Computed values

Task: estimate the LDA result for IrPd [P4/mmm].
Answer: atomic volume 13.9 Å3/atom

Task: estimate the PBE result for the B2AlAsSb2 (11-20) surface [#156] (thickness t = 7.6 Å) (remark: doubtful: it includes the strain energy of another functional's geometry).
Answer: surface energy σ 0.83 J m-2

Task: estimate the PBEsol result for SnBa6SiO10 [#121].
Answer: atomic volume 17.1 Å3/atom

Task: estimate the PBE result for the (110) surface of chalcopyrite CdGeAs2 [I-42d] (16.8 Å film).
Answer: ionisation energy 4.92 eV

Q: What does PBE give for the (110) surface of SnGe [F-43m] (6.5 Å film, hydrogen-capped)?
A: The ionisation energy is 4.53 eV.

Q: What does RPBE+D3 give for a sheet of In2SeS [R3m] (4 layers) (remark: doubtful)?
A: The electron affinity (EA) is 5.03 eV.

Task: estimate the HSE03 result for Cd8Te3Se5 [#8].
Answer: calculated E_gap 1.09 eV

Task: estimate the PBE+D3(BJ) result for an As-for-S substitution (AsS) (site 2 of 4) in Sn3HfS8 [#10] (12.5% As doping) (remark: doubtful).
Answer: cell spin magnetic moment 0.117 Bohr magnetons and largest on-site spin moment 0.034 Bohr magnetons

Task: estimate the PBE result for the GaCuSSe (11-20) surface [#156] (thickness t = 7.9 Å).
Answer: electron affinity (EA) 4.49 eV

Task: estimate the PBEsol result for ZnMgSn6O8 [#1].
Answer: reciprocal of the direction-averaged inverse hole effective mass 1.047 m0 and energy relative to the composition-weighted average of Sn3ZnO4 and Sn3MgO4 in their P-1 forms -0.559 meV/atom

Q: What does r²SCAN give for the Ni2PAs (010) surface [#12] (thickness t = 3.5 Å)?
A: The workfunction is 4.90 eV.

Q: What does LDA give for the Ni2H (11-20) surface [#166] (thickness t = 6.4 Å) (remark: doubtful: it includes the strain energy of another functional's geometry)?
A: The surface energy σ is 2.50 J m-2.

Q: What does HSEsol give for a nanosheet of GaInSSe [#164] (3-layer slab) (remark: doubtful)?
A: The electron affinity (EA) is 4.54 eV.

Q: What does PBE give for the Al3Cu2Ir (100) surface [#65] (thickness t = 6.3 Å) (remark: doubtful: it includes the strain energy of another functional's geometry)?
A: The surface energy σ is 1.17 J m-2.

Q: What does PBE give for the Cu2Ni (111) surface [#225] (thickness t = 12.7 Å)?
A: The workfunction is 5.04 eV.

Q: What does PBE+D3(BJ) give for Ge2P2Te [P-3m1]?
A: The unit cell dimension a is 3.604 angstrom, the unit cell dimension c is 10.04 angstrom, the volumetric mass density is 4.920 g cm⁻³, the mean nearest-neighbour distance is 2.440 angstrom and the mean interlayer spacing ⟨d⟩ is 10.04 angstrom.

Q: What does vdW-DF-cx give for GeSi3 [#12] (remark: doubtful: it includes the strain energy of another functional's geometry)?
A: The E_form is 0.02 eV/atom.

Q: What does PBE give for Ta3HfMn2Sb2 [Pm]?
A: The average nearest-neighbor distance around Mn (CN = 2) is 2.578 angstrom and the average nearest-neighbor distance around Hf (CN = 2) is 2.568 angstrom.

Task: estimate the PBE result for the Al3CuTi (11-20) surface [#156] (thickness t = 6.2 Å) (remark: doubtful: it includes the strain energy of another functional's geometry).
Answer: surface energy σ 1.28 J m-2

Task: estimate the PBEsol result for a Ni-for-Si substitution (NiSi) (next to 2 Mo, 5 Si and 3 W) in MoW2Si6 [#12] (1 in every 30 substituted).
Answer: electronic DOS in a window of about ±0.4 eV centered on the Fermi energy 0.276 states/eV per atom

Task: estimate the rSCAN result for the (001) surface plane of InCl (indium(I) chloride) [#63] (thickness t = 13.4 Å).
Answer: calculated E_gap 1.95 eV

Task: estimate the optB88-vdW result for Mo2W2S5Se3 [#8].
Answer: calculated minimum direct energy gap 1.539 eV

Q: What does GW (G0W0 from PBE) give for half-Heusler CoTiAs?
A: The calculated E_gap is 1.61 eV.

Q: What does PBEsol give for Sn3Ge3N8 [Pm]?
A: The electron effective mass is 0.16 m0.